crystal & space group & case & functional & remark & result \\
\hline
t-HfO$_2$ (P42/nmc) & - & epitaxially strained to the (101) plane of the polar phase at +3% biaxial strain, in its own lowest-energy orientation & r2SCAN+rVV10 & the tetragonal cell is distorted, and is tetragonal only on average & average dynamical charge of Hf, Born (transverse) 5.18 e; average dynamical charge of O, Born (transverse) -2.59 e \\
PtTe & R-3m & r2SCAN structure & r2SCAN + Boltzmann transport with a constant mean free path & not checked against measurements; without dispersion, so weakly bound layers or chains may lie too far apart & orbital magnetoresistance with the field perpendicular to the current (three-axis average, field × mean free path = 100 T nm) 0.74 %; orbital magnetoresistance with the field perpendicular to the current (three-axis average, field × mean free path = 1000 T nm) 25 %; orbital Δρ$_∥$/ρ$_0$ averaged over three axes at Bℓ = 100 T·nm 0.58 %; orbital Δρ$_∥$/ρ$_0$ averaged over three axes at Bℓ = 1000 T·nm 22 % \\
free-standing (0001) film of 4 cation layers cut from hexagonal (P-3m1) La2O3 & - & Miller indices referred to a 3.9 × 3.9 × 6.1 Å cell, 2×2 surface cell, 3 H$_2$O adsorbed per 53 Å² cell on each surface & PBEsol on r2SCAN+rVV10 geometries & the same calculation in r2SCAN+rVV10 missed its lab check; the film left that phase as it relaxed, and what it became depends on the search; the phase may yet survive in DFT & mean H$_2$O uptake energy per molecule, relative to the adsorbate-free film (negative if downhill) -1.342 eV \\
α-quartz SiO2 & P3221 & interstitial Cu, charge 0, spin 1/2, about C2 symmetry, nucleus: O with 2 Si at 1.60 to 1.64 Å, 3.56 Å from the atom with the most spin, mean of 2 alike & PBEsol on HSE06 geometries & this charge is never the stable one & isotropic part of the ¹⁷O hyperfine tensor -10.1 MHz; uniaxial hyperfine constant b of the oxygen-17 nucleus (A∥ = a + 2b) -1.46 MHz; e²qQ/h for ¹⁷O -5.19 MHz; integrated spin magnetization in the atom's Voronoi volume 0.011 electrons \\
AlN(0001) with 75% of the surface Al atoms bearing NH$_2$ and 25% bearing NH$_3$ & - & reaction N-H* + HfCp(OMe)3 → N-Hf(C5H5)(OMe)2* + MeOH (HfCp(OMe)3 = (cyclopentadienyl)trimethoxohafnium), A = 1.00 nm², P = 10 Pa & transition-state theory on rev-vdW-DF2//r2SCAN+rVV10 & this method missed its lab check on sticking probabilities; a lower path may exist; the polar slab has an unscreened field & log10 of the net rate per site in s⁻¹ at 150 °C, for this reaction in the absence of competing ones -14.5; log10 of the net rate per site in s⁻¹ at 250 °C, for this reaction in the absence of competing ones -12.8; log10 of the net rate per site in s⁻¹ at 350 °C, for this reaction in the absence of competing ones -11.6; log10 of the net rate per site in s⁻¹ at 450 °C, for this reaction in the absence of competing ones -10.7 \\
gaseous Se(SiMe3) & - & name: (trimethylsilyl)selenium & binary-encounter-Bethe (BEB) theory on Hartree-Fock orbitals with an ωB97M-V threshold & not checked against measurements & total electron impact ionisation cross-section at 70 eV 15.9 Å²; total electron impact ionisation cross-section at 100 eV 15.1 Å²; total electron impact ionisation cross-section at 200 eV 11.5 Å²; total electron impact ionisation cross-section at 500 eV 6.54 Å²; total electron impact ionisation cross-section at 1000 eV 3.91 Å² \\
amorphous InGaZnO4 (cooled at 270 K/ps) & - & O atom (bonded to 1 In, 1 Ga and 1 Zn; 3.92 Å from the defect) at an O vacancy holding one H (charge -1; as H on metal; the missing O was bonded to 2 In and 1 Ga; nearest metals Zn at 1.7 Å, In at 2.0 Å, In at 2.5 Å, Zn at 3.0 Å and Ga at 3.5 Å) & HSE06 on r2SCAN geometries & such values missed their lab check; a learned potential made the glass; it may ionize in a larger cell; metals trap two of the electrons, and in HSE06 such forms are almost never as stable as charge +1 & NQCC C_Q for ¹⁷O 4.35 MHz \\
CF$_2$ on the Ge(100)-(2×1):Cl surface, one Cl on every dimer atom & - & molecularly adsorbed at 0.78 per nm² & RPBE-D3//r2SCAN+rVV10 & not checked against measurements; distant slab atoms move, so it may depend on the cell's size; at best metastable, as a reacted form is lower in r2SCAN+rVV10; a bond of the surface opens & adsorption energy, negative when adsorption is favourable -0.56 eV \\
gas-phase dissociative ionization e⁻ + MoCpF → MoCp + F⁺ + 2 e⁻ & - & - & ωB97M-V//ωB97X-D3(BJ) & not checked against measurements & E$_{th}$ (thermochemical, 0 K) 23.93 eV \\
(100)-oriented orthorhombic Hf$_{0.5}$Zr$_{0.5}$O$_2$ on amorphous Al$_2$O$_3$ & - & Zr atom (bonded to 7 O at 2.06 to 2.34 Å; 4.1 Å into the orthorhombic Hf0.5Zr0.5O2 from the interface) in a stack & r2SCAN ΔSCF on HSE06 geometries & atoms' shifts narrowly missed their lab check; one small model of the interface; the alloy is an ordered stand-in & Zr 3d XPS chemical shift referenced to the mean line in the interior of the orthorhombic Hf$_{0.5}$Zr$_{0.5}$O$_2$ 0.17 eV \\
breaking of the germanium-germanium bond in GeH(OH)$_2$-GeH$_3$ (a molecular model of germanium) by the HF$_2$⁻ ion in water & - & 3 additional explicit water molecules, 1 M etchant, associative mechanism & ωB97M-V/SMD//B3LYP-D4 & this method missed its lab check & electronic energy of the product complex relative to the isolated reactants -72.9 kJ mol⁻¹ \\
dissociation of SeO$_2$(OH)$_2$ into SeO(OH)$_2$ and O in the gas phase & - & - & CCSD(T)//ωB97X-D3(BJ) & not checked against measurements & bond dissociation energy D_0 2.58 eV \\
cubic zinc-blende Al$_{0.67}$Sc$_{0.33}$N with 2.08% of the cations substituted by Gd & - & unstressed, disorder represented by a single Al$_{31}$Sc$_{16}$GdN$_{48}$ quasirandom cell & r2SCAN+rVV10 & not checked against measurements & ΔE relative to wurtzite 111.8 meV per formula unit \\
Si & - & silicon-vacancy-assisted migration of silicon-site carbon, path: the lowest for long-range travel, charge -1 & DD-r2SCAN & - & migration energy barrier 2.83 eV \\
aqueous [Co(H2PO4)2(H2O)4] & - & octahedral, quartet, ligand bound by 2 phosphoryl O, protonated at phosphoryl O ×4; ligand, in any protonation state: phosphate & ωB97M-V/SMD//B3LYP-D4 with no outer waters & - & HOMO energy level (E$_{HOMO}$) -10.006 eV; lowest virtual orbital energy ε$_L$ (possibly a diffuse state) 0.540 eV; continuum solvation energy -215.9 kJ mol⁻¹; electric dipole moment 14.91 D \\
bare W(110) & - & reaction Ta(NMe2)5 → Ta(NMe2)4* + NMe2* (Ta(NMe2)5 = pentakis(dimethylamido)tantalum), 1.13 nm² cell, gas at 10 Pa & transition-state theory on optB88-vdW//r2SCAN+rVV10 & r2SCAN+rVV10 missed its lab check on sticking probabilities; the adsorbed molecule has a nearly broken bond & log10 of the net rate per site in s⁻¹ at 150 °C, for this reaction in the absence of competing ones 4.1; log10 of the net rate per site in s⁻¹ at 250 °C, for this reaction in the absence of competing ones 4.1; log10 of the net rate per site in s⁻¹ at 350 °C, for this reaction in the absence of competing ones 4.0; log10 of the net rate per site in s⁻¹ at 450 °C, for this reaction in the absence of competing ones 4.0 \\
reaction 2 NH* → NH2* + N* on Mo/N-terminated β-Mo2N(001) & - & - & r2SCAN+rVV10//rev-vdW-DF2 & the same calculation in rev-vdW-DF2 missed its lab check; a much lower path may exist & E$_a$ relative to separately adsorbed reactants 1.95 eV \\
glassy Si$_3$N$_4$ & - & one Ne atom, guest at the saddle point in one glass model's migration bottleneck, inside a ring with 5 Si and 5 N members, centred 2.01 Å from the nearest atom before gas insertion, tightest contact Ne to N 2.23 Å & r2SCAN+rVV10 & a learned potential made the glass & maximum guest harmonic frequency in the frozen-host approximation 490 cm⁻¹; 2nd highest harmonic frequency of the guest (host atoms fixed) 340 cm⁻¹ \\
the second transition state in the aqueous oxidation of the Si-Si bond of SiH2F-SiH3 (a cluster model of silicon) by HO2⁻ & - & 3 further explicit waters, etchant at 1 mol/L, multistep oxidation; at this point: Si-O forms and Si-O breaks & ωB97M-V/SMD//B3LYP-D4 & - & WBI of the Si–Si bond to the leaving group 0.95; IAO net charge q(Si) of the central atom 0.86 e; partial charge on the leaving silicon from intrinsic atomic orbital analysis 0.46 e; forming-bond Si–O Wiberg index 0.04 \\
bare Au(111) & - & ordered monolayer of the thiol C2H6S (R-SH → RS* + ½ H2, R = ethyl), 5.49 molecules per nm², 2 per cell & optB88-vdW on rev-vdW-DF2 geometries & this kind of calculation missed its lab check; without the metal adatoms that real thiolates bind; such changes were mostly too negative; noisy by about 0.05 eV; without the herringbone reconstruction & work function shift ΔΦ on coating -1.46 eV \\
cubic ZrN & Fm$\bar{3}$m & isolated 0.69 nm thick (100) slab, 3 monolayers & RPBE on rescaled r2SCAN geometries & this method missed its lab check on elements' work functions & work function 2.11 eV \\
clean W(110) surface versus an a-Al$_2$O$_3$ surface with 7.2 OH groups per nm² & - & initial uptake of tetrakis(dimethylamido)hafnium after the inhibitor (dimethylamino)trimethylsilane (100 Pa; a full layer wherever it stays), under 10 Pa of precursor & transition-state theory on optB88-vdW//r2SCAN+rVV10 (no better than guessing on published processes) & r2SCAN+rVV10 missed its lab check on sticking probabilities; first steps on ideal surfaces, not a film's selectivity; one patch of a glass that a learned potential made; the slab has a lower form; this approach missed its lab check on selectivity; uptake on W(110) may be too high & log10 of the uptake rate ratio of W(110) to Al$_2$O$_3$ at 150 °C 9.5 \\
isolated neutral Mg–Pd atom pair & - & lowest-energy state found, with respect to the isolated atoms & scalar-relativistic Hartree-Fock & not checked against measurements & interaction potential at an internuclear distance of 0.2 Å 10071.1 eV; interaction potential at an internuclear distance of 0.25 Å 6178.4 eV; interaction potential at an internuclear distance of 0.3 Å 4050.6 eV; interaction potential at an internuclear distance of 0.35 Å 2814.5 eV; interaction potential at an internuclear distance of 0.4 Å 2024.0 eV; interaction potential at an internuclear distance of 0.45 Å 1459.6 eV \\
gaseous Si(OMe) & - & name: methoxosilicon & binary-encounter-Bethe (BEB) theory on Hartree-Fock orbitals with an ωB97M-V threshold & not checked against measurements & total electron impact ionisation cross-section at 50 eV 7.79 Å²; total electron impact ionisation cross-section at 70 eV 8.01 Å²; total electron impact ionisation cross-section at 100 eV 7.64 Å²; total electron impact ionisation cross-section at 200 eV 5.93 Å²; total electron impact ionisation cross-section at 500 eV 3.44 Å²; total electron impact ionisation cross-section at 1000 eV 2.07 Å² \\
Al,Gd-codoped polar orthorhombic (Pca2_1) ZrO$_2$ with Al on 3.12% and Gd on 3.12% of the cation sites and compensating vacancies on 1.56% of the O sites & - & zero stress, one Zr$_{30}$AlGdO$_{63}$ SQS supercell, best unconstrained minimum-energy path found for switching 32 f.u. & LDA & not checked against measurements & ferroelectric switching barrier 10.5 meV per formula unit \\
silylation channel of the gas-phase AlF$_3$ + SiHCl$_3$ reaction leading to Al(SiCl$_3$)F$_2$ + HF & - & - & transition-state theory with Eckart tunneling on r2SCAN-D4//ωB97X-D3(BJ) & not checked against measurements & log₁₀ of the rate coefficient in cm³ molecule⁻¹ s⁻¹ at 100 °C in the high-pressure limit -35.6; log₁₀ of the rate coefficient in cm³ molecule⁻¹ s⁻¹ at 200 °C in the high-pressure limit -31.0; log₁₀ of the rate coefficient in cm³ molecule⁻¹ s⁻¹ at 300 °C in the high-pressure limit -28.0; log₁₀ of the rate coefficient in cm³ molecule⁻¹ s⁻¹ at 400 °C in the high-pressure limit -25.9 \\
NiAl (CsCl prototype), Σ5 (310)[001] symmetric tilt GB, Cu on Al site & - & solute on the Al site 1.3 Å away from the interface plane, boundary area of 0.78 nm² per solute atom & r2SCAN & not checked against measurements & energy of the segregated solute minus that of the solute on a substitutional site in bulk NiAl -0.52 eV \\
gaseous Rh(CO)(N2)⁺ & - & triplet, cation of: carbonyl(dinitrogen)rhodium & ωB97X-D3(BJ) & - & zero point energy (ZPE) 0.426 eV; min. harmonic vib. freq. 76 cm⁻¹; max. harmonic vib. freq. 2505 cm⁻¹ \\
Y–O bond cleavage in Y(OH)F(H$_2$O)-OY(OH)$_2$(H$_2$O) (a cluster model of Y$_2$O$_3$) by F⁻ in aqueous solution & - & 1 M etchant, 3 more waters treated explicitly, bond from the metal to the incoming group forms first & ωB97M-V/C-PCM//B3LYP-D4 & this method missed its lab check; includes the metal's uptake of water; the metal may hold too few waters; forms with a further bridge, which can be much lower, were left out & G(reactant complex) − G(separated reactants) at 25 °C -72.0 kJ mol⁻¹; free energy of the Y–F bond-forming transition state TS1 relative to the isolated reactants at 25 °C -69.1 kJ mol⁻¹; relative Gibbs energy ΔG of the intermediate (bond uncleaved, incoming non-water group bound to the metal, 25 °C, separated reactants as zero) -153.4 kJ mol⁻¹; relative free energy of TS2 at 25 °C (Y-O cleavage, separated reactants taken as zero) -95.1 kJ mol⁻¹; ΔG of the product complex vs. separated reactants (25 °C) -89.3 kJ mol⁻¹ \\
amorphous gallium zinc oxide with an atomic Ga:Zn ratio of 5:1 & - & O atom (bonded to 2 Ga and 1 Zn at 1.84 to 2.08 Å), pristine structure from quench run 2 & r2SCAN with semicore states & such values missed their lab check; a learned potential made the glass & NQCC C_Q for ¹⁷O 3.48 MHz \\
gas-phase dissociation BH(NMe3) → BH + NMe3 & - & - & ωB97M-V//ωB97X-D3(BJ) & not checked against measurements; a ground state's spin is unsure & bond dissociation energy D_0 1.05 eV \\
gas-phase silylation Ru(C2H5)Cp(CO)2 + SiH4 → Ru(SiH3)Cp(CO)2 + C2H6 & - & - & r2SCAN-D4//ωB97X-D3(BJ) & not checked against measurements & enthalpy of reaction at 298 K -121.7 kJ mol⁻¹ \\